With r2SCAN+rVV10//rev-vdW-DF2, we obtain for RuCl4* → RuCl3* + Cl* on Ru(0001) already carrying 4.9 × 10¹⁴ C2H5/cm² (1.02 nm² cell) (remark: the same calculation in rev-vdW-DF2 missed its lab check on clean surfaces' barriers; the layer has a lower arrangement that the search missed; the barrier may be too high, as the path starts above the reactants' lowest state; the layer rearranges into a higher form than its reference, and a lower one may exist; the search may have missed a lower arrangement of the layer; may be bound too weakly, as this method favours another spin) a ΔΔE_TS (covered − clean, each vs. gas phase) of 2.77 eV. With rev-vdW-DF2, we obtain for the reaction MoH2(EtCp)2* + O* → MoH2(cyclo[C(CHCH3)CHCHCHCH])(EtCp)* + OH* on Mo(110) precovered with 9.1 O per nm² (1.75 nm² cell) (remark: this method missed its lab check on clean surfaces' barriers; the clean surface's cell may differ in width) a ΔΔE_TS (covered − clean, each vs. gas phase) of 1.62 eV. Calculations on the loss of H from Rh(acac)(CO)2* to give Rh(CH3C(O)CHC(CH2)O)(CO)2* and H* on Rh(111) precovered by Al at 11.4 per nm² (1.57 nm² cell, acac: acetylacetonate) with optB88-vdW//rev-vdW-DF2 (remark: the same calculation in rev-vdW-DF2 missed its lab check on clean surfaces' barriers; the layer has a lower arrangement that the search missed; the surface itself rearranges; the search may have missed a lower arrangement of the layer; it binds differently on the clean surface; further bonds break past the saddle) yield a ΔΔE_TS (covered − clean, each vs. gas phase) of -0.21 eV. Calculations on the Si2H6* → SiH3SiH2* + H* step on Co/Si-terminated CoSi(100) carrying 3.2 preadsorbed N,N'-dimethylacetamidinate (Me-amd) ligands per nm² (1.56 nm² cell, Me-amd: N,N'-dimethylacetamidinate) with rev-vdW-DF2 (remark: this method missed its lab check on clean surfaces' barriers; the layer has a lower arrangement that the search missed; the clean surface's cell may differ in width) yield a ΔΔE_TS (covered − clean, each vs. gas phase) of 1.19 eV. With optB88-vdW//rev-vdW-DF2, we obtain for the reaction Ir(MeCp)(cod)* → Ir(cyclo[C(CH2)CHCHCHCH])(cod)* + H* on Ir(211) precovered with 7.7 O per nm² (1.82 nm² cell, cod: 1,5-cyclooctadiene) (remark: the same calculation in rev-vdW-DF2 missed its lab check on clean surfaces' barriers; it binds differently on the clean surface) a ΔΔE_TS (covered − clean, each vs. gas phase) of 2.34 eV. Calculations on the reaction Ni(iPr-amd)2* → Ni(CH3CH(CH3)NC(CH2)NCH(CH3)CH3)(iPr-amd)* + H* on Ni/Si-terminated NiSi(111) precovered with 3.9 CH3 per nm² (1.54 nm² cell, iPr-amd: N,N'-diisopropylacetamidinate) with optB88-vdW//rev-vdW-DF2 (remark: the same calculation in rev-vdW-DF2 missed its lab check on clean surfaces' barriers; the surface itself rearranges; the layer rearranges into a higher form than its reference, and a lower one may exist; the clean surface was searched harder than the layer; it binds differently on the clean surface) yield a ΔΔE_TS (covered − clean, each vs. gas phase) of 2.70 eV. Calculations on the reaction AlH3(N(CH3)3)* → AlH2(N(CH3)3)* + H* on Al-terminated θ-CuAl2(001) precovered with 1.1 iPr-amd per nm² (1.83 nm² cell, iPr-amd: N,N'-diisopropylacetamidinate) with RPBE//rev-vdW-DF2 (remark: the saddle is mainly another motion than the bond's breaking; the clean surface's cell may differ in width) yield a ΔΔE_TS (covered − clean, each vs. gas phase) of 0.59 eV. Calculations on the reaction Si2H6* → SiH3SiH2* + H* on Si-terminated Mo3Si(110) precovered with 17.7 F per nm² (1.35 nm² cell) with optB88-vdW//rev-vdW-DF2 (remark: the same calculation in rev-vdW-DF2 missed its lab check on clean surfaces' barriers; the surface itself rearranges; the layer rearranges into a higher form than its reference, and a lower one may exist; it binds differently on the clean surface) yield a ΔΔE_TS (covered − clean, each vs. gas phase) of 3.35 eV.